At the r²SCAN level, Mg₁₇InAl₁₁ (Cm, #8) shows a mean atoms-in-molecules (AIM) charge on Mg of 1.36 e, a mean atoms-in-molecules (AIM) charge on In of -2.29 e and a mean atoms-in-molecules (AIM) charge on Al of -1.89 e.